Calculated properties

- O2 dissociation (O2* → 2 O*) on Ir(211) with 1.6 preadsorbed Cp ligands per nm², surface cell area 1.82 nm²: optB88-vdW//rev-vdW-DF2 (remark: the same calculation in rev-vdW-DF2 missed its lab check on clean surfaces' barriers) transition-state energy relative to the adsorbed reactant 0.00 eV, reverse activation barrier from the separately adsorbed products 2.63 eV
- adsorbed N2O → adsorbed N2 + adsorbed O on Rh(111) bearing 2.5 Me-amd ligands per nm², 1.57 nm² cell, Me-amd: N,N'-dimethylacetamidinate: r2SCAN+rVV10//rev-vdW-DF2 (remark: the same calculation in rev-vdW-DF2 missed its lab check on clean surfaces' barriers; the slab's lower magnetic state isn't used) transition-state energy relative to the adsorbed reactant 0.03 eV, reverse activation barrier from the separately adsorbed products 2.53 eV, ETS − E(gas-phase reactant) -1.05 eV
- Al(CH2CHCH2)I(ads) → Al(CH2CHCH2)(ads) + I(ads) on Al-terminated NiAl(100): optB88-vdW//rev-vdW-DF2 (remark: the same calculation in rev-vdW-DF2 missed its lab check) transition-state energy relative to the adsorbed reactant 0.06 eV
- the reaction Co(CH2CHCH2)(CO)* → Co(CH2CHCH2)* + CO* on Co/Si-terminated CoSi2(110): rev-vdW-DF2 (remark: this method missed its lab check) transition-state energy relative to the adsorbed reactant 0.13 eV
- surface reaction Ru(CH2CHCHCH2)(CO)3_ads → Ru(CH2CHCHCH2)(CO)2_ads + CO_ads over Ru(0001): r2SCAN+rVV10//rev-vdW-DF2 (remark: the same calculation in rev-vdW-DF2 missed its lab check; a ligand is bound by another atom than usual) transition-state energy relative to the adsorbed reactant 0.76 eV
- CH3CH2CH2C* → CH3CH2CHC* + H* on the Si/Ti-terminated C54-TiSi2(131) surface (lattice parameters a < b < c): r2SCAN+rVV10//rev-vdW-DF2 (remark: the same calculation in rev-vdW-DF2 missed its lab check) transition-state energy relative to the adsorbed reactant 0.79 eV
- splitting of adsorbed SiCl2I2 into adsorbed SiClI2 and one chlorine adatom on the silicon-terminated (210) face of HfSi (axis lengths b < c < a): rev-vdW-DF2 (remark: this method missed its lab check; a pose with a barely broken bond is lower; it probably has a faster way to split) transition-state energy relative to the adsorbed reactant 0.15 eV
- the reaction SiBr3Cl* → SiBr3* + Cl* on Mo/Si-terminated tetragonal MoSi2(110): r2SCAN+rVV10//rev-vdW-DF2 (remark: the same calculation in rev-vdW-DF2 missed its lab check; the barrier may be too low, as DFT didn't follow the whole path) transition-state energy relative to the adsorbed reactant 0.43 eV, ETS − E(gas-phase reactant) -1.88 eV